Cr3NiAs4 (No. 164) | DFT-r2SCAN | volume 16.4 Å³/atom
Sr3FeN3 (No. 176) | PET-OMat-S (machine-learned potential) (remark: not the ground state) | volume 19.7 Å³/atom